1. LaPt2In2 (#139): DFT-r2SCAN wavelength of the reflectance dip 550 nm, R at the reflectance dip 36 %
2. SrRhCuSi2 (I-4m2): DFT-r2SCAN wavelength of the reflectance dip 470 nm, R at the reflectance dip 32 %
3. TiNbVIr (#216): DFT-r2SCAN wavelength of the reflectance dip 410 nm, R at the reflectance dip 56 %
4. B82-Zr2Al (#194): DFT-r2SCAN wavelength of the reflectance dip 500 nm, R at the reflectance dip 47 %
5. BaRuZn2In (#123): DFT-r2SCAN wavelength of the reflectance dip 440 nm, R at the reflectance dip 30 %
6. Co3Sn7 (Im-3m): DFT-r2SCAN wavelength of the reflectance dip 460 nm, R at the reflectance dip 55 %
7. HfNbAg (#129): DFT-r2SCAN wavelength of the reflectance dip 410 nm, R at the reflectance dip 50 %
8. Tm (#166): DFT-r2SCAN wavelength of the reflectance dip 530 nm, R at the reflectance dip 51 %
9. Zn2InAl2 (#139): DFT-r2SCAN wavelength of the reflectance dip 630 nm, R at the reflectance dip 74 %
10. Y2Rh4Ga3Al (#115): DFT-r2SCAN wavelength of the reflectance dip 600 nm, R at the reflectance dip 53 %
11. HfCuSiAs (#129): DFT-r2SCAN wavelength of the reflectance dip 650 nm, R at the reflectance dip 44 %
12. CeNdN2 (#166): DFT-r2SCAN wavelength of the reflectance dip 520 nm, R at the reflectance dip 22 %
13. K2PaWO6 (#225): DFT-r2SCAN wavelength of the reflectance dip 600 nm, R at the reflectance dip 6 %
14. YMg6Ni6 (#71): DFT-r2SCAN wavelength of the reflectance dip 490 nm, R at the reflectance dip 46 %
15. SnSe3 (#11): r2SCAN+rVV10 wavelength of the reflectance dip 660 nm, R at the reflectance dip 45 %
16. Yb2YSbO6 (P21/c): DFT-r2SCAN wavelength of the reflectance dip 430 nm, R at the reflectance dip 8 %